Computed values

When InGaAlN₃ [P3m1, No. 156] is calculated with HSE06@PBE, the computed smallest direct gap is 1.555 eV.